cubic Mg4TiSiO8 (space group F-43m) by MACE-MPA-0+D3(BJ) (machine-learned potential) -> bulk modulus B 168 GPa
LiYNCl (space group R3m) by PET-OMat-S+D3(BJ) (machine-learned potential) -> bulk modulus B 59 GPa
trigonal YGa2N3 (space group P-3m1) by GGA-PBE -> bulk modulus B 176 GPa
cubic hafnium(IV) silicate (HfSiO4) (space group F-43m) by SevenNet-l3i5 (machine-learned potential) -> bulk modulus B 107 GPa